crystal  case  functional  remark  result
bond scission of adsorbed CH2CNC that gives CHCNC* and H* on ruthenium (10-15)  -  RPBE//rev-vdW-DF2  -  activation barrier from the adsorbed reactant 1.02 eV
reaction CF3C(O)2CHC(CF3)O* → hfac* + O* on Cu(111)  hfac: hexafluoroacetylacetonate  r²SCAN+rVV10//rev-vdW-DF2  the same calculation in rev-vdW-DF2 missed its lab check  activation barrier from the adsorbed reactant 0.46 eV
the reaction Co(CO)3(NO)* → Co(CO)2(NO)* + CO* on Al/Co-terminated CoAl(110)  -  r²SCAN+rVV10//rev-vdW-DF2  the same calculation in rev-vdW-DF2 missed its lab check; the slab's lower magnetic state isn't used  activation barrier from the adsorbed reactant 0.08 eV; energy of the transition state relative to the gas-phase reactant -3.12 eV
*Al(CH3)2Cl → *Al(CH3)Cl + *CH3 on the Al-terminated (110) facet of Al3Ta  -  r²SCAN+rVV10//rev-vdW-DF2  the same calculation in rev-vdW-DF2 missed its lab check; the saddle has no imaginary mode on a rigid slab  activation barrier from the adsorbed reactant 0.47 eV; energy of the transition state relative to the gas-phase reactant -1.23 eV
splitting of CH3CH* into CH3* and CH* on the C54-TiSi2(111) surface with silicon as the outermost layer  -  rev-vdW-DF2  this method missed its lab check  activation barrier from the adsorbed reactant 1.73 eV
reaction Ir(acac)2* → Ir(acac)* + acac* on Si-terminated IrSi(011) (axes b < a < c)  acac: acetylacetonate  r²SCAN+rVV10//rev-vdW-DF2  the same calculation in rev-vdW-DF2 missed its lab check  activation barrier from the adsorbed reactant 0.65 eV
elementary step Al(C2H5)3Cl* → Al(C2H5)3* + Cl* at the Al/Sc-terminated (111) surface of Al3Sc  -  r²SCAN+rVV10//rev-vdW-DF2  the same calculation in rev-vdW-DF2 missed its lab check; the barrier may be too low, as DFT didn't follow the whole path  activation barrier from the adsorbed reactant 0.15 eV
the reaction Ti(C2H5)I3* → Ti(C2H4)I3* + H* on Al-terminated γ-TiAl(110)  -  optB88-vdW//rev-vdW-DF2  the same calculation in rev-vdW-DF2 missed its lab check; further bonds break past the saddle  activation barrier from the adsorbed reactant 0.94 eV
surface step CH2CH(ads) → CH2C(ads) + H(ads) on CsCl-structured RuSi(110) with mixed Ru/Si termination  -  RPBE//rev-vdW-DF2  -  activation barrier from the adsorbed reactant 0.30 eV
the reaction Ni(iPr-amd)* → Ni(CH3CH(CH3)NC(CH3)NC(CH3)CH3)* + H* on Al/Ni-terminated NiAl(110)  iPr-amd: N,N'-diisopropylacetamidinate  optB88-vdW//rev-vdW-DF2  the same calculation in rev-vdW-DF2 missed its lab check  activation barrier from the adsorbed reactant 1.39 eV
bond scission of adsorbed CH2C(C)O that gives CHC(C)O* and H* on molybdenum (110)  -  optB88-vdW//rev-vdW-DF2  the same calculation in rev-vdW-DF2 missed its lab check  activation barrier from the adsorbed reactant 1.10 eV
dissociation of adsorbed C2 into 2 C adatoms on Rh(111)  -  optB88-vdW//rev-vdW-DF2  the same calculation in rev-vdW-DF2 missed its lab check  activation barrier from the adsorbed reactant 1.02 eV
the reaction SiClI2* → SiI2* + Cl* on Si-terminated tetragonal MoSi2(112)  -  r²SCAN+rVV10//rev-vdW-DF2  the same calculation in rev-vdW-DF2 missed its lab check; the saddle is mainly another motion than the bond's breaking  activation barrier from the adsorbed reactant 0.23 eV
AlH(CH3)(a) → Al(CH3)(a) + H(a) on the Al-terminated (100) face of RuAl  -  RPBE//rev-vdW-DF2  -  activation barrier from the adsorbed reactant 1.01 eV
decomposition of surface-bound HCHO to surface-bound HCO and H on Ir(111) with 13.6 coadsorbed F atoms per nm²  slab cell with a surface area of 1.03 nm²  RPBE//rev-vdW-DF2  -  activation barrier from the adsorbed reactant 0.76 eV; reverse activation barrier from the separately adsorbed products 0.85 eV
reaction Ni(EtCp)2* → Ni(EtCp)* + (EtCp)* on Ni-terminated δ-Ni2Si(100) (axes b < a < c)  -  RPBE//rev-vdW-DF2  the path may rise further; only an estimate, as no saddle converged  activation barrier from the adsorbed reactant 1.31 eV; energy of the transition state relative to the gas-phase reactant 0.97 eV
bond scission of adsorbed W(CH3)5 that gives W(CH3)4* and CH3* on Si-terminated WSi2(112) with the tetragonal crystal structure  -  optB88-vdW//rev-vdW-DF2  the same calculation in rev-vdW-DF2 missed its lab check; further bonds break past the saddle  activation barrier from the adsorbed reactant 0.02 eV
AlH(CH3)F(ads) → AlHF(ads) + CH3(ads) on mixed-terminated (Al/Rh) RhAl(110)  -  r²SCAN+rVV10//rev-vdW-DF2  the same calculation in rev-vdW-DF2 missed its lab check  activation barrier from the adsorbed reactant 0.73 eV; energy of the transition state relative to the gas-phase reactant -2.37 eV
the reaction Ta(HBr)NBr* → TaNBr* + HBr* on N-terminated ε-TaN(10-11)  -  RPBE//rev-vdW-DF2  -  activation barrier from the adsorbed reactant 0.08 eV
bond scission of adsorbed SiH2Br2 that gives SiH2Br* and Br* on tungsten (110)  -  rev-vdW-DF2  this method missed its lab check; it probably has a faster way to split; further bonds break past the saddle  activation barrier from the adsorbed reactant 0.13 eV; energy of the transition state relative to the gas-phase reactant -2.75 eV
CH2CHCC(ads) → CHCHCC(ads) + H(ads) on Si-terminated PtSi(011) (axes b < a < c)  -  RPBE//rev-vdW-DF2  the surface itself rearranges  activation barrier from the adsorbed reactant 0.95 eV
the reaction cyclo[C(CH3)CH2CH2CHCH]* → MeCpH* + H* on Pt(111)  MeCpH: 1-methylcyclopentadiene  RPBE//rev-vdW-DF2  -  activation barrier from the adsorbed reactant 0.86 eV
decomposition of N2* to 2 N* on Si-terminated TaSi2(10-12)  -  optB88-vdW//rev-vdW-DF2  the same calculation in rev-vdW-DF2 missed its lab check  activation barrier from the adsorbed reactant 0.94 eV; energy of the transition state relative to the gas-phase reactant 0.55 eV
the reaction MoOBr* → MoO* + Br* on Mo/N-terminated β-Mo2N(001)  -  RPBE//rev-vdW-DF2  the saddle has no imaginary mode on a rigid slab  activation barrier from the adsorbed reactant 0.84 eV
conversion of star-type C4* to CCC* by loss of C* on the aluminum-terminated (110) face of Al3Ti  star-C4: three bare carbon atoms around a fourth  r²SCAN+rVV10//rev-vdW-DF2  the same calculation in rev-vdW-DF2 missed its lab check  activation barrier from the adsorbed reactant 0.84 eV
the reaction SiF2* → SiF* + F* on Si-terminated CoSi2(111)  -  RPBE//rev-vdW-DF2  -  activation barrier from the adsorbed reactant 1.09 eV; energy of the transition state relative to the gas-phase reactant -0.51 eV
elementary step CH3NCH* → CH2NCH* + H* at the Hf/N-terminated (100) surface of HfN  -  rev-vdW-DF2  this method missed its lab check; the program warned about an electronic state  activation barrier from the adsorbed reactant 1.24 eV
Ti(NH3)I2(ads) → TiI2(ads) + NH3(ads) on mixed-terminated (N/Ti) TiN(100)  -  RPBE//rev-vdW-DF2  -  activation barrier from the adsorbed reactant 0.29 eV
the reaction SiI* → I* + Si* on Si-terminated TiSi(210) (axes b < c < a)  -  RPBE//rev-vdW-DF2  -  activation barrier from the adsorbed reactant 0.11 eV